DFT results

r²SCAN+rVV10 shifted to the HSE06 gap predicts that C6H13Cl2NO2PtS in #2 has a refractive index at 589 nm at 27° to the c axis of 1.72, a RI at 589 nm (vibration direction 43° from b) of 1.82 and a refractive index for 589 nm light polarised at an angle of 42° to the a-axis of 1.84.